First-principles data

Crystal & Space group & Case & Method & Remark & Work function [eV] \\
\hline
trigonal ScGe₂SbS₅ & No. 156 & freestanding sheet, 2 layers & rVV10 & doubtful & 6.68 \\
RuNiAl2 & P4/mmm & (110) surface, 6.3 Å film & PBE & - & 4.78 \\